First-principles data

beta-nickel monoaluminide(110), 12.3-Å-thick slab; revPBE; N(E) within ~0.2 eV of EF: 0.490 states/eV per atom
Ga3AsSb2 [I-4m2], (100) surface, 4.2 Å film; PBE+D3(BJ) (remark: doubtful: it includes the strain energy of another functional's geometry); surface energy per unit area: 0.60 J/m2
Hf3CN2 [P21/m, monoclinic]; PET-OMat-S (machine-learned potential); enthalpy of formation: -1.59 eV atom⁻¹
Co2ZrSi2 (cobalt zirconium silicide) [I4/mmm, tetragonal], (100) slab, 5.6-Å-thick slab; PBEsol; N(E) within ~0.2 eV of EF: 1.049 states/eV per atom
rutile hafnium dioxide [P42/mnm, tetragonal]; r2SCAN; lattice parameter a: 4.817 Å; unit-cell parameter c: 3.206 Å
HfTiGe2 (hafnium titanium germanide) [Amm2, orthorhombic], (010) slab, 3.8-Å-thick slab; LDA; N(E) within ~0.2 eV of EF: 1.155 states/eV per atom
Al4In4Te2Se3S3 [P3m1, trigonal]; MACE-MPA-0+D3(BJ) (machine-learned potential); enthalpy of formation: -0.51 eV atom⁻¹
MgZn2Cd3O6 (magnesium zinc cadmium oxide) [Cm, monoclinic]; PBE; mean interatomic distance between zinc and its 4 nearest neighbouring atoms: 2.015 Å; mean interatomic distance between cadmium and its 4 nearest neighbouring atoms: 2.208 Å